Computed values

[r2SCAN+U] Eu7H12Cl2 (P-6): ΘCW = 4.3 K
[r2SCAN] Ba3CoRu2O9 (Cmcm): ΘCW = 64 K